Computed values

Calculations on MgGa2Te4 (space group Pc, no. 7) with DFT (r2SCAN) yield a volume per atom of 32.7 Å^3/atom.

With DFT (r2SCAN), we obtain for Os3Ir (space group Pmmn, no. 59) a volume per atom of 14.0 Å^3/atom.

With DFT (r2SCAN), we obtain for CoAlSi (space group F-43m, no. 216) a volume per atom of 13.5 Å^3/atom.

With r2SCAN+rVV10, we obtain for CaY2ThTe6 (space group P-31m, no. 162) a volume per atom of 36.1 Å^3/atom.